Formula; Symmetry; Theory; Bulk modulus [GPa]; measured
CaMo2As2; P-6m2; r2SCAN; 59; -
Sc8WN10; C2/m; LDA; 220; -
hexagonal Li₂Ga; P6/mmm; r2SCAN; 36; -
rhombohedral CaYNi₄; R3̄m; r2SCAN; 112; -
monoclinic GeSeS; P2₁/c; r2SCAN+D4; 14; -
trigonal CuTe; P3m1; r2SCAN; 46; -
monoclinic Ti₅VC₃; C2/m; r2SCAN; 203; -
monoclinic V₆CN; C2/c; r2SCAN; 236; -
BaLa7As6TeS; Pmmm; r2SCAN+rVV10; 65; -
rocksalt LaS; Fm3̄m; r2SCAN+rVV10; 88; bulk modulus = 89 GPa
ThAu2Si2; I4/mmm; r2SCAN; 137; -
rhombohedral InGaI₃; R3̄; r2SCAN+rVV10; 10; -
triclinic W₅TcAs₁₂; P1̄; r2SCAN; 154; -
trigonal ordered Ge₀.₃₇₅Si₀.₆₂₅; P3̄m1; r2SCAN+rVV10; 89; -
hexagonal Li₃N; P6₃/m; r2SCAN; 49; -
hexagonal Ti₃PtC₂; P6₃/mmc; r2SCAN; 222; -